| Compound | Space group | Functional | Result |
|---|---|---|---|
| CsKUCl₆ | P-31c | r²SCAN+U | splitting between the top valence band and the next same-spin band 0.00 eV; energy distance to the opposite-spin VBM 1.57 eV |
| Na₂C₆O₆S₂Cl₄·2H₂O | P2₁/c | r²SCAN+rVV10 | splitting of the top two valence bands 0.35 eV |
| BiGaF₆ | R-3 | r²SCAN | me* in the ab plane 0.77 m_e; electron effective mass along the c axis 0.85 m_e |
| Ni₁₄AlP | P4/mmm | r²SCAN | net magnetic moment μ 0.49 μB/atom |
| Ca₃Ni₄In₂ | C2/m | r²SCAN | imaginary part of the interband dielectric function at 0.5 eV 67; imaginary part of the interband dielectric function at 0.75 eV 28; imaginary part of the interband dielectric function at 1 eV 16; imaginary part of the interband dielectric function at 1.25 eV 15; imaginary part of the interband dielectric function at 1.5 eV 15; imaginary part of the interband dielectric function at 2 eV 13 |
| Rb₂TaPo₃O₁₂ | R-3m | r²SCAN | V/N 17.1 Å^3/atom |
| Sc₂FeAuC | P4/mmm | r²SCAN | elastic shear modulus 74.2 GPa; modulus of elasticity 187 GPa; Poisson ratio (ν) 0.26; crystallographic density Dx 7.58 g/cm3; bulk modulus (K) 129 GPa; universal anisotropy 0.58 |
| Sr₂Mg₃In₄Al | P-4m2 | r²SCAN | absolute value of the nuclear quadrupole coupling constant of aluminum 1.10 MHz; highest-frequency Al NQR line 0.329 MHz |
| RbCo₂ScBr₈ | C2/m | r²SCAN+U+rVV10 shifted to the HSE06 gap | index of refraction for b-polarized light (589 nm) 1.90; RI at 589 nm (vibration direction 42° from a) 1.91; principal refractive index at 589 nm (axis inclined 33° to c) 1.94 |
| Hf₂TaC₂ | C2/c | r²SCAN | electric field gradient Vzz at Ta -22.8 ×10²¹ V/m²; quadrupole asymmetry parameter for tantalum 0.60; absolute value of the nuclear quadrupole coupling constant of tantalum 1750 MHz; highest-frequency Ta NQR line 361 MHz; electric field gradient Vzz at C 0.42 ×10²¹ V/m²; quadrupole asymmetry parameter for carbon 0.53 |
| Mn₃Fe(PO₄)₆ | R3 | r²SCAN+U | heat of formation -2.02 eV/atom |
| Na₄CeAc₃S₈ | R-3m | r²SCAN+rVV10 | Js 0.028 T |
| ordered Mg₂.₅Zn₂.₅Rh | C2/m | r²SCAN | electric field gradient Vzz at Rh -4.59 ×10²¹ V/m²; quadrupole asymmetry parameter for rhodium 0.11 |
| ScMgAg₄ | C2/m | r²SCAN | shortest Mg–Ag distance 2.84 angstrom; NN Ag–Ag separation 2.88 angstrom; shortest Sc–Ag distance 2.90 angstrom |
| Nb₂(PO₄)₃ | Pbcn | r²SCAN | niobium site moment 0.25 Bohr magnetons |
| Rb₂Si₂O₅ (rubidium disilicate) | C2/c | r²SCAN | 4p-projected electron count per Rb site in the occupied bands 6.0; normalized first moment of the occupied Rb 4p projected density of states about the VBM -8.92 eV; 3p-projected electron count per Si site in the occupied bands 1.0; normalized first moment of the occupied Si 3p projected density of states about the VBM -4.57 eV; 2p-projected electron count per O site in the occupied bands 5.2; normalized first moment of the occupied O 2p projected density of states about the VBM -2.49 eV |